Calculated properties

Formula  Functional  Result
pathway for CFCl insertion into the H₃Si-SiH₃ bond  CCSD(T) at the basis limit  insertion barrier 29.55 kJ/mol; reaction energy -256.92 kJ/mol; singlet-triplet gap of the attacker 154.64 kJ/mol
P-segregated Σ5(310) boundary in Co (interstitial position 1)  r2SCAN (our DFT code, mesh ang: 32, transmission mesh ang: 130)  specific resistance 1.011 fΩ m²
Σ3(111) grain boundary in Rh with S at interstitial site 1  LDA (VASP, on a learned potential's structure, grain ang: 16, mesh ang: 48, relaxed ang: 10)  segregation energy per defect -0.33 eV
Ga hopping along Si²⁺-CH2(for O)-Si³⁺ at a thick Si(001)/SiO2 interface, model F (across 10: Si-O-Si 134°) at -0.1% strain with charge +1  DFT-HSE06  formation energy relative to the atom in crystalline Si and a host with the same charge 2.62 eV
S substituting for Si in atomic layer 1 of the interface between amorphous Ti₀.₅₀Si₀.₅₀ and Si (site 3, coordinated by 6 Ti and 2 Si, sample 11)  HSE06 + spin-orbit coupling  segregation energy from the bulk -2.87 eV; shift of the electron barrier 0.169 eV
a Σ17(334) grain boundary in Mo with C in hole 1  LDA (VASP, on a learned potential's structure, mesh ang: 32)  segregation energy per defect -2.13 eV
Si hopping along O-Si⁴⁺-O in amorphous SiO2, model A (around 30: Si-O-Si 127° and 132°)  DFT-HSE06  energy change in the hop 1.36 eV
As for Si in the film (site 3, with 3 Y and 3 Si as neighbours) at a contact of amorphous Y0.33Si0.67 on Si, sample 4  r2SCAN (our DFT code, on VASP's structure, k points: 4)  segregation energy from the bulk -1.25 eV; shift of the electron barrier 0.096 eV
C hopping along O-Si⁴⁺-O at a Si(001)/SiO2 interface, model B (around 32: Si-O-Si 157° and 152°) at +4.0% strain  r2SCAN (CP2K, relaxed, arrangements: 3)  formation energy relative to the atom in crystalline Si 2.33 eV
O/Ni(1 ML)/Co/Ni(111) system subjected to +2% strain  r2SCAN (VASP, free layers: 2, k points: 12, layers: 4)  O adsorption energy at 1/4 ML -2.42 eV; change in work function at 1/4 ML 0.92 eV
a Σ5(210) grain boundary in Cu with O in hole 3  DFT-r2SCAN  excess volume 0.681 Å; specific resistance 1.252 fΩ m²
Ru grain boundary on (10-12) with interstitial hole 2 occupied by S  r2SCAN (VASP, on a learned potential's structure, grain ang: 15, mesh ang: 45, relaxed ang: 10)  segregation energy per defect -1.55 eV
In substituting for Si in atomic layer 1 of the interface between amorphous Co₀.₅₀Si₀.₅₀ and Si (site 2, coordinated by 3 Co and 4 Si, sample 1)  DFT-r2SCAN  volume added by the dopant 5.05 Å³; energy left once the dopant is taken out 0.00017 eV; volume change left once the dopant is taken out, in size 0.12 Å³
a Σ5 twist (100) grain boundary in Cu with C in hole 1 and S for its tight atom  PET-MAD (a learned potential)  segregation energy per defect -0.51 eV; excess volume 0.814 Å
phosphorus diffusion step along Si³⁺-NH-Si³⁺, with NH in place of the bridging oxygen, at the model G interface between (110) silicon and SiO₂ (crossing 4, Si-O-Si bond angle of 125°)  PET-MAD (a learned potential)  formation energy relative to the atom in crystalline Si 4.86 eV
P substituting for Si in atomic layer 1 of the interface between amorphous Ti₀.₅₀Si₀.₅₀ and Si (site 3, coordinated by 6 Ti and 2 Si, sample 11)  r2SCAN (VASP, relaxed)  segregation energy from the bulk -1.01 eV; shift of the electron barrier -0.012 eV; volume added by the dopant 0.338 Å³
aluminum dopant replacing silicon at site 3 of atomic plane 2 (coordinated by 4 Si) at the interface between silicon and amorphous Ni₀.₅₀Si₀.₅₀, sample 4  HSE06 (our DFT code, unrelaxed)  segregation energy from the bulk -0.15 eV; shift of the electron barrier 0.313 eV
oxygen on Nb(110), after 100 L of O2 at 350 K  kinetic Monte Carlo on BEEF-vdW (VASP)  oxygen coverage 1 ML
a (20-21) grain boundary in Ru with S in hole 1 and O for its roomy atom  r2SCAN (our DFT code, on a learned potential's structure, grain ang: 16, mesh ang: 48, relaxed ang: 11)  segregation energy per defect -1.64 eV; boundary energy -1.15 J/m²
C for Si in plane 1 (site 1, with 4 Si as neighbours) at a contact of amorphous Ni0.50Si0.50 on Si, sample 3  HSE06 + spin-orbit coupling  segregation energy from the bulk -0.13 eV; shift of the electron barrier -0.088 eV
O/W(110)  BEEF-vdW (VASP, free layers: 2, k points: 12, layers: 4)  O adsorption energy at 1/4 ML -4.00 eV; change in work function at 1/4 ML 0.03 eV
a (10-13) grain boundary in Ru, second form  r2SCAN (CP2K, on a learned potential's structure, mesh ang: 28, transmission mesh ang: 130)  specific resistance 0.507 fΩ m²
antimony diffusion step at the Si(001)/SiO₂ boundary following Si²⁺–Si³⁺–O (entry 6 in structural model B, with Si–Si = 2.32 Å and Si–O–Si = 137°)  DFT-HSE06  formation energy relative to the atom in crystalline Si 4.27 eV; energy change in the hop -0.650 eV; migration barrier 0 eV
boron dopant replacing silicon at site 2 of atomic plane 3 (coordinated by 4 Si) at the interface between silicon and amorphous Ti₀.₅₀Si₀.₅₀, sample 26  HSE06 + spin-orbit coupling  segregation energy from the bulk -1.03 eV; shift of the electron barrier 0.376 eV
B for Ge in the film (site 3, with 4 Ti and 3 Si as neighbours) at a contact of amorphous Ti0.50(Si,Ge)0.50 on Si0.5Ge0.5, wide sample 3  r2SCAN (VASP, relaxed, force limit: 0.01)  segregation energy from the bulk -0.94 eV; shift of the electron barrier -0.043 eV; volume added by the dopant -16.8 Å³
O/Ag(111)  BEEF-vdW (Quantum ESPRESSO, free layers: 2, k points: 12, layers: 4)  O adsorption energy at 1/4 ML -0.26 eV; change in work function at 1/4 ML 1.26 eV
In substituting for Si in atomic layer 2 of the interface between amorphous Ti₀.₅₀Si₀.₅₀ and Si (site 2, coordinated by 1 Ti and 4 Si, sample 7)  DFT-r2SCAN  volume added by the dopant -1.20 Å³; energy left once the dopant is taken out 0.00064 eV; volume change left once the dopant is taken out, in size 0.12 Å³
O/Re(1 ML)/Ru/Re(0001) system subjected to -1% strain  r2SCAN (our DFT code, four layers)  O adsorption energy at 1/4 ML -3.74 eV; upright O vibration at 1/4 ML 541 cm⁻¹
As_Si impurity at film site 23 in wide sample 7 of the Si/a-Ti₀.₅₀Si₀.₅₀ interface (local coordination 7 Ti + 2 Si)  r2SCAN (VASP, unrelaxed)  segregation energy from the bulk -0.17 eV; shift of the electron barrier -0.004 eV
atomic oxygen on a -1% strained Tc(0001) surface  the mean of r2SCAN and BEEF-vdW  O adsorption energy at 1/4 ML -3.54 eV; upright O vibration at 1/4 ML 512 cm⁻¹; energy of swapping the top two layers under oxygen 0.00 eV/atom
pathway for GaCl insertion into the H₃Si-OH bond  CCSD(T) at the basis limit  insertion barrier 129.20 kJ/mol; reaction energy 14.46 kJ/mol
Mg migration along the O–Sn–O path (Sn substituting for Si⁴⁺) at the Si(110)/SiO₂ interface (model A, around site 20, Si–O–Si angles of 139° and 135°)  DFT-HSE06  formation energy relative to the atom in crystalline Si -5.70 eV